Simulation summary

β-Al0.5In0.25Ga1.25O3/β-In0.25Ga1.75O3 on β-Al0.5In0.25Ga1.25O3(010) by a dielectric-dependent hybrid + SOC => electron barrier from the first layer into the second -0.440 eV, calculated first layer's gap 5.13 eV, calculated second layer's gap 4.82 eV
tetragonal MnGa(101) grown on orthorhombic CaBr2(110) by r²SCAN+rVV10 => shortest distance across 2.64 Å, interface dipole -0.295 eV
rhombohedral KPrO2(0001) deposited on tetragonal SnO2(100) by r²SCAN+rVV10 with HSE06 band edges (remark: 4f levels left out) => valence offset (film less substrate) 2.77 eV, conduction offset (film less substrate) 4.94 eV
P63mc GaN(11-20) on P-4m2 AlGaAs2(112) [zincblende (110)] by r²SCAN+rVV10 => work of separation 1.31 J/m², shortest distance across 1.90 Å, interface dipole -0.0966 eV